formula, symmetry, case, theory, remark, result
ZrTiTe4, P2/m, -, HSE06+D3(BJ), -, density of states within about 0.2 eV of the Fermi level 0.228 states/eV per atom
WMo2CoRu, Fmm2, -, SOGGA11, -, calculated band gap 0.00 eV
tetragonal BaCuGe3, No. 107, -, PBEsol, -, resistivity at 300 K 13.3 μΩ cm
hexagonal LaAuSi, No. 194, -, MACE-MPA-0 (machine-learned potential), -, shear modulus (Hill average) 37.76 GPa; Young's modulus (Hill average) 95.31 GPa; elastic constant C11 140.0 GPa; elastic constant C12 46.90 GPa; elastic constant C13 42.60 GPa; elastic constant C33 79.98 GPa
trigonal Zr2SSeTe2, No. 156, "+1.6% strain along the [11-20] axis, no transverse cell relaxation", rVV10, -, "density of states within about 0.2 eV of the Fermi level 0.488 states/eV per atom; energy relative to the unstrained cell 1.675 meV/atom; uniaxial stress, positive in tension 1.296 GPa"
monoclinic BaSrC2O6, No. 6, -, MACE-MPA-0 (machine-learned potential), -, bulk modulus 51 GPa
cubic ordered Mo3Sn0.5Ge0.5, No. 200, -, PBEsol, -, bulk modulus 244 GPa
monoclinic Pb4Cd2S3Se3, No. 12, "+2.25% strain along the [010] axis, no transverse cell relaxation", mTASK, -, calculated smallest direct gap 1.532 eV
cubic magnesium dioxide, -, "(001) biaxial strain, ε∥ = -1.5%, ε⊥ = 0", r²SCAN, -, "energy relative to the unstrained cell 4.806 meV/atom; mean in-plane stress, positive in tension -5.657 GPa"
orthorhombic FeRuIr6, No. 65, -, PBEsol, not the ground state, density of states within about 0.4 eV of the Fermi level 1.022 states/eV per atom; spin polarisation near the Fermi level 0.40 %; shear modulus (Hill average) 218.9 GPa; Young's modulus (Hill average) 539.3 GPa; highest zone-centre vibration of the computed cell 218.8 cm⁻¹; largest spin moment on one atom 2.328 μB
tetragonal Hf2GeN4, No. 122, uniaxially strained by +1.2% along [001], DD-RSH-CAM, -, calculated band gap 3.17 eV
trigonal CdMg2O3, No. 156, -, MACE-MPA-0 (machine-learned potential), -, volume 13.7 Å³/atom
Ru2Ir3Ag, P4/mmm, -, MACE-MPA-0 (machine-learned potential), -, formation energy 0.10 eV/atom
cubic Ca3PbF8, No. 221, +0.8% biaxial strain parallel to (001), HSE06+BSE, -, binding energy of the lowest direct exciton 1.441 eV; energy of the lowest bright exciton 5.571 eV; refractive index at 589 nm with excitons 1.682
tetragonal Cs4TlCl5, No. 79, uniaxially strained by +2.4% along [100], LDA, -, "energy relative to the unstrained cell 1.650 meV/atom; uniaxial stress, positive in tension 0.611 GPa"
trigonal W3Rh2Pt, No. 156, -, MS2, -, calculated band gap 0.00 eV